Calculated properties

Formula	Case	Theory	Remark	Zr 3d5/2 binding energy (referenced to the vacuum level of the adsorbate-free surface, calibrated to one measured line) [eV]
hydroxylated (-111) surface of monoclinic ZrO2 with 4.5 bridging OH groups per nm²	Zr atom (in C4H12N2Zr; bonded to 2 N, and to 4 O of the surface) of the adsorbed product of the step O-H* + O-Zr(NMe2)3* → (O)2Zr(NMe2)2* + HNMe2 (earlier: Zr(NMe2)4 binds at O-H and loses NMe2 as HNMe2), adsorption density 0.75 nm⁻²	r2SCAN ΔSCF on r2SCAN+rVV10 geometries	its lab check passed, but had no case like this; its calibration, in a metal, may not carry over; the product may have lower forms; less sure for a transition metal in a compound	185.16